Formula	Functional	Energy difference ΔE with respect to the starting configuration [eV]
Si: silicon with 3 Si and 1 H added, in charge state +1, structure b144ad	r2SCAN	0.07